| Compound | Space group | Theory | Remark | net spin moment [μ_B/atom] |
|---|---|---|---|---|
| MgFeO(BO3) warwickite | - | r2SCAN+U | - | 0.00 |
| In3GaSb4 | P-43m | r2SCAN+rVV10 | - | 0.00 |
| BaNiGe2 | Cmcm | DFT-r2SCAN | - | 0.00 |
| PbHfS3 | Pnma | DFT-r2SCAN | - | 0.00 |
| Rb2LiSb | Cmcm | r2SCAN+rVV10 | - | 0.00 |
| A-type La2O3 | - | SCAN | - | 0.00 |
| Ru4Pt3 | R-3m | DFT-r2SCAN | - | 0.00 |
| MgGe(BO3)2 | R-3 | DFT-r2SCAN | - | 0.00 |
| layered perovskite Ca3Ti2O7 | - | r2SCANh | - | 0.00 |
| TbAgGa2 | Pnma | DFT-r2SCAN | 4f moments left out | 0.00 |
| TlSe-type TlInTe2 | I4/mcm | HSE06+D3 | - | 0.00 |
| Na2CdSn | P63/mmc | DFT-r2SCAN | - | 0.00 |
| CaPbTe2 | P4/mmm | r2SCAN+rVV10 | - | 0.00 |
| SrCuF4 | I4/mcm | DFT-r2SCAN | - | 0.00 |
| rock-salt MnO | - | r2SCAN+U | - | 0.00 |
| CaMn3Ti4O12 | Im-3 | DFT-r2SCAN | - | 0.00 |
| Ag3NiF6 | P21/c | r2SCANh | - | 0.10 |
| beta′-LiNiPO4 | - | r2SCAN+U | - | 0.00 |
| Hf4NbSn3 | I4/mcm | DFT-r2SCAN | - | 0.00 |
| Ba2NF | R-3m | DFT-r2SCAN | - | 0.00 |
| CaIr3Ge2 | P6/mmm | DFT-r2SCAN | - | 0.00 |
| BaLu2S4 | Pnma | DFT-r2SCAN | - | 0.00 |
| cubic GeTe | Fm-3m | DFT-r2SCAN | - | 0.00 |
| thortveitite-type Mn2As2O7 | - | r2SCAN+U | - | 0.00 |